Calculated properties

PBE gives Al₂InN₃ (Cm) (+1.6% biaxial strain in the (100) plane, other dimensions held) an electron band mass of 0.20 m₀.
PBE gives V₂MnO₆ (C2/m) an electron band mass of 1.92 m₀.
LDA predicts that SnSiO₄ (C2/m) has an electron band mass of 0.54 m₀.
PBEsol gives MgSiAs₂ (Pna2₁) an electron band mass of 0.37 m₀.
PBE+D3(BJ) gives NaPBr4 (Cmcm) an electron band mass of 1.26 m₀.
PW91 predicts that BaSrF₄ (P4/mmm) has an electron band mass of 0.54 m₀.
PBEsol predicts that ZrAl₂BaO₆ (R32) (at 4.5 GPa) has an electron band mass of 1.57 m₀.
PBEsol predicts that PbHfBa₂O₆ (P4/mmm) has an electron band mass of 0.21 m₀.
GLLB-SC gives a 2D sheet of HgPbSe₂ (-1.5% biaxial strain in its plane) an electron band mass of 0.10 m₀.
r2SCAN predicts that Al₃YLa₂O₉ (P3̄m1) (-0.8% uniaxial strain along [11-20]) has an electron band mass of 0.53 m₀.
rev-vdW-DF2 gives Hf₂SSe₃ (Cm) (remark: doubtful) an electron band mass of 0.45 m₀.
PBE+D3(BJ) predicts that Zn₃Cd₄BeTe₈ (Pm) (+2% biaxial strain in the (100) plane) has an electron band mass of 0.10 m₀.
r2SCAN predicts that Ga4Al2PAs5 (Cm) (+1.5% biaxial strain in the (100) plane) has an electron band mass of 0.11 m₀.
r2SCAN predicts that Sc3InN4 (P21/m) (-1.5% uniaxial strain along [100]) has an electron band mass of 0.48 m₀.
mBJ gives Al₂BiLuO₆ (R3) (-1.2% biaxial strain in the (0001) plane) an electron band mass of 0.51 m₀.
r2SCAN gives ZrPbO₃ (Pm3̄m) (on the lattice of PbTiO3) an electron band mass of 0.26 m₀.
revPBE gives YTlSSe (R3m) an electron band mass of 1.43 m₀.
GLLB-SC gives InCuO₂ (R3̄m) (on the lattice of CuRhO2) an electron band mass of 0.48 m₀.
PBE+rVV10L gives TiHfSr₂O₆ (Amm2) (remark: doubtful) an electron band mass of 1.90 m₀.
LDA predicts that chalcopyrite AlAgSe₂ (I4̄2d) (on the lattice of AgGaSe2) has an electron band mass of 0.10 m₀.
Experiment gives SiO2 (amorphous) an electron mass of 0.5 m_e (film, tunnelling effective mass, thermally grown thin oxide, Fowler-Nordheim tunnelling). r2SCAN+D3(BJ) predicts that high quartz (SiO₂) (+1.5% uniaxial strain along [1-100]) has an electron band mass of 0.52 m₀.
Experiment gives Nb2O5 (α) an electron mass of 4 m_e (oxygen-deficient, n-type, Seebeck effect). PBEsol gives B-Nb2O5 (C2/c) (+0.8% uniaxial strain along [010]) an electron band mass of 1.21 m₀.
LDA predicts that Sn₄Ge₄Te₉S₃ (P1) (remark: doubtful: the gap is so narrow that the bands may be inverted) has an electron band mass of 0.31 m₀.
LAK gives GaInYN₃ (C2/m) (at 12 GPa) an electron band mass of 0.19 m₀.